DFT results

Q: What does r2SCAN meta-GGA give for a (001) slab of ZnSnN₂ [P-4m2]?
A: The surface energy is 1.78 J/m².

Task: estimate the r2SCAN meta-GGA result for a (10-11) slab of LaGeAsO₆ [P312].
Answer: surface energy 1.00 J/m²

Q: What does r²SCAN+rVV10 give for Ag₃TaSe₄ [I-42m]?
A: The formation energy is -0.37 eV per atom.

Task: estimate the r²SCAN+rVV10 result for CaHg₂Cd₂O₄(OH)Cl [C2/m].
Answer: volume 15.7 Å³ per atom

Task: estimate the r2SCAN meta-GGA result for a (001) slab of Ti₇O₁₃ [C2/m].
Answer: surface energy 0.63 J/m²

Task: estimate the r2SCAN meta-GGA result for Ni₂₀Sn₂GeB₆ [Fm-3m].
Answer: shear modulus 78 GPa and Young's modulus 211 GPa

Task: estimate the r2SCAN meta-GGA result for a (10-2) slab of double perovskite Ca₃TeO₆.
Answer: ionization energy 4.93 eV

Q: What does r²SCAN+rVV10 give for Ta₈W [P-31m]?
A: The bulk modulus is 217 GPa.